compound  symmetry  functional  remark  top optical phonon [cm-1]
SnSi3  P3m1  DFT-LDA  without LO-TO splitting  468
CdAg6Cl8  Fm-3m  PET-OMat-S (machine-learned potential)  without LO-TO splitting  207